Ca3LaSb3 (#148) / r2SCAN+rVV10 / shear modulus G: 19 GPa / elastic modulus (E): 49 GPa
Ca7Mn16ZnAs16 (#156) / DFT-r2SCAN / magnetization M: 0.00 μ_B/atom
bismuth orthoarsenate (101) surface (#11) / r2SCAN+D4 / γ_surf: 0.58 J/m^2
Ta9O21(AsO4) (#82) / DFT-r2SCAN / shear modulus G: 86 GPa / elastic modulus (E): 224 GPa
NaSr2Ni4Al2Si2 (#123) / DFT-r2SCAN / formation energy: -0.51 eV atom⁻¹
Hf2ZrGe3Sb2Te (P4/nmm) / r2SCAN+rVV10 / Wulff-averaged surface energy: 0.62 J/m^2 / largest {hkl} Wulff area fraction: 69 % / particle flatness (Wulff model): 4.56 / crystal elongation from the Wulff construction: 1 / equilibrium morphology sphericity: 0.65 / E_form (5 nm NP): -0.523 eV atom⁻¹
zirconium monotelluride (103) surface (#109) / r2SCAN+rVV10 / γ_surf: 1.36 J/m^2
NbS2 (Ama2) / DFT-HSE06 / calculated lowest direct bandgap: 0.36 eV